At the PBEsol level, hcp Pd (+2% biaxial strain parallel to (10-10)) (remark: without LO-TO splitting) shows a maximum zone-center phonon frequency (no LO-TO splitting) of 206 cm^-1.